Simulation summary

* bare TiN(100) versus amorphous Si3N4 with 4.3 NH2 and 4.3 NH per nm², initial uptake of tricarbonyl(1,3-cyclohexadiene)ruthenium after the inhibitor butanethiol (100 Pa; a layer with a one-molecule gap in each cell wherever it stays), precursor at 10 Pa: transition-state theory on r2SCAN+rVV10 (no better than guessing on published processes) (remark: this method missed its lab check on sticking probabilities; first steps on ideal surfaces, not a film's selectivity; one patch of a glass that a learned potential made; the slab has a lower form; this approach missed its lab check on selectivity; uptake on TiN(100) is rough) log10 of the uptake rate on TiN(100) over that on Si3N4 (150 °C) -14.0, log10 of the uptake rate on TiN(100) over that on Si3N4 (250 °C) -11.7, log10 of the uptake rate on TiN(100) over that on Si3N4 (350 °C) -10.2